Computed values

crystal & symmetry & case & theory & remark & result & experiment \\
\hline
rhombohedral TiCo & R-3m & - & GGA-PBE & - & density of states within about 0.2 eV of the Fermi level 1.072 states/eV per atom; mean Fermi velocity 3.567 10⁵ m/s; energy relative to the P-6m2 structure -55.54 meV/atom & - \\
tetragonal Ge₂InTaO₆ & P4/mmm & - & r2SCAN+rVV10 & - & mean electron effective mass 0.28 m_e & - \\
tetragonal BaSrTi₂O₆ (BST50) & P4mm & biaxially strained by -0.8% in the (001) plane & rigid-ion Morse (force field) & doubtful & energy relative to the unstrained cell 1.185 meV/atom; mean in-plane stress, positive in tension -1.934 GPa & - \\
LaYAl2O6 & R32 & - & PBE0@PBE & - & calculated band gap 7.39 eV & - \\
rhombohedral LaInSc₂O₆ & R3 & - & GGA-PBEsol & - & density 5.191 g/cm³; mean distance to the nearest neighbour 2.120 Å; lattice constant a 5.715 Å; lattice constant c 14.92 Å; mean distance from the In site to its 6 nearest neighbours 2.240 Å & - \\
trigonal VMoS₂Se₂ & P3m1 & biaxially strained by +1.5% in the (0001) plane & DFT-LDA & - & density of states within about 0.2 eV of the Fermi level 0.386 states/eV per atom; spin polarisation near the Fermi level -36.65 %; largest spin moment on one atom 0.645 μB & - \\
altaite (lead telluride) & - & +2% [001] uniaxial strain & HSE06@PBE & - & calculated smallest direct gap 1.162 eV & unstrained PbTe (rocksalt, Fm-3m): smallest direct gap 0.32 eV (300 K, direct) \\
trigonal WMo₂ & P-3m1 & biaxially strained by +1% in the (0001) plane & PET-MAD-S 1.6 (machine-learned potential) & - & volume 16.1 Å³/atom & - \\
rhombohedral Au₆GaAlF₁₂ & R-3m & external pressure of 10 GPa & PBE+D3(BJ) & doubtful: the gap is so narrow that the bands may be crossed or inverted & calculated smallest direct gap 0.137 eV & - \\
LaPb2NbO6 & P4/mmm & - & SevenNet-0 (machine-learned potential) & - & formation energy -1.94 eV/atom & - \\
orthorhombic SnSe (tin selenide) & Cmcm & -1% [100] uniaxial strain & optB88-vdW & - & hole mass (harmonic mean over directions) 0.117 m_e & unstrained SnSe (orthorhombic, Pnma): hole mass 0.15 m_e (density-of-states) \\
orthorhombic PbTiO₂S & Amm2 & external pressure of 8 GPa & GGA-PBE & - & lattice constant a 4.784 Å; lattice constant b 5.582 Å; lattice constant c 5.621 Å; density 7.061 g/cm³; mean distance to the nearest neighbour 2.111 Å; shortest distance from Ti to its first shell of neighbours 1.800 Å & - \\
tetragonal Cs₂PbSnBr₆ & I4/mmm & - & AM05 & - & calculated band gap 1.00 eV & - \\
rhombohedral PbSnCTe & R3m & +2% [11-20] uniaxial strain & rev-vdW-DF2 & - & density of states within about 0.2 eV of the Fermi level 0.331 states/eV per atom; uniaxial stress, positive in tension 1.195 GPa & - \\
orthorhombic Ti₂CSi & Pmm2 & biaxially strained by +1.6% in the (001) plane & MACE-MPA-0 (machine-learned potential) & - & energy relative to the unstrained cell 4.341 meV/atom; mean in-plane stress, positive in tension 3.167 GPa & - \\
trigonal CaAl₂Ge₂ & P-3m1 & - & revTPSS & - & density of states within about 0.2 eV of the Fermi level 0.120 states/eV per atom & - \\